DFT results

r2SCAN+rVV10 gives the GaAs(110) surface carrying 3.0 adsorbed fluorine atoms per nm², with no adsorbates beforehand (1.35 nm² supercell) (remark: a rebuilt layer, which a real surface needn't reach) a number of back bonds broken in the simulation cell of 4. r2SCAN+rVV10 predicts that the InP(110) surface carrying 5.4 adsorbed chlorine atoms per nm², with no adsorbates beforehand (1.47 nm² supercell) (remark: a rebuilt layer, which a real surface needn't reach) has a number of back bonds broken in the simulation cell of 8. r2SCAN+rVV10 gives bare Ru(10-10) following hydrogen adsorption, 13.1 × 10¹⁴ cm⁻² H added (0.92 nm² supercell) (remark: r2SCAN+rVV10's magnetism here may be an artefact) a number of back bonds broken in the simulation cell of 0. r2SCAN+rVV10 predicts that bare Ag(111) following oxygen adsorption, 3.5 × 10¹⁴ cm⁻² O added (0.86 nm² supercell) has a number of back bonds broken in the simulation cell of 0.